First-principles data

Crystal; Case; Theory; Remark; Result
an O vacancy with added N near the interface of amorphous ZrO2 on amorphous SiO2; 1.2 Å into the amorphous ZrO2 from interface 1; HISS; "one site in one model; the defect moves or rebonds away from this site; a lower structure may be missing; includes a wider rearrangement of the stack; an unsure charge correction; not checked against measurements"; "energy gain on capture of a free N atom (positive if bound), Fermi level at the a-ZrO₂ valence band maximum 10.05 eV; binding energy of N relative to a free N atom (positive if bound), Fermi level at midgap of amorphous ZrO₂ 1.99 eV"
missing O atom with N added, near the boundary of amorphous HfO₂ on amorphous SiO₂ (model 2); within non-crystalline HfO₂, 1.0 Å from interface no. 1; HSE06; "one site in one model; not checked against measurements"; "energy released on binding a free N atom, with the defect in charge state +1 both before and after 3.48 eV; energy released on binding a free N atom, with the defect in charge state 0 both before and after 5.88 eV; binding energy Eb referenced to an isolated N atom, positive for a bound state, for the Fermi level at the conduction band minimum of amorphous HfO₂ 9.42 eV"